Task: estimate the DFT (PBE) result for MnFe2Pd2Ni7 in Pmm2 (-0.8% uniaxial strain along [010]).
Answer: V/N 12.0 A^3/atom

Q: What does DFT (PBEsol) give for hafnium zirconium niobium oxide (HfZrNb2O8) in P-4m2, no. 115 (+1.5% biaxial strain in the (001) plane) (remark: doubtful)?
A: The N(E) within ~0.4 eV of E_F is 0.503 states/eV per atom.